First-principles data

crystal	symmetry	case	theory	remark	formation energy [eV per atom]
WMoN2	P3m1	SL with (m, n) = (2, 2)	GGA-PBE	-	-0.29
bismuth(III) sulfide	-	2D sheet	r2SCAN+D3(BJ)	doubtful: it includes the strain energy of another functional's geometry	-0.43
TiVO4	Pnc2	-	SCAN	doubtful: it includes the strain energy of another functional's geometry	-3.01
TiTaV2C4	P2/c	SL with (m, n) = (2, 2)	AM05	doubtful: it includes the strain energy of another functional's geometry	-0.63